Simulation summary

r²SCAN run on CrNi3Pt (#12) finished: plasma frequency = 3.13 eV, rms Fermi velocity = 2.21 ×10⁵ m/s, resistivity times mean free path = 13.4 ×10⁻¹⁶ Ω m², lowest plasma frequency = 2.56 eV, highest plasma frequency = 3.48 eV, resistivity times mean free path along best axis = 11.2 ×10⁻¹⁶ Ω m²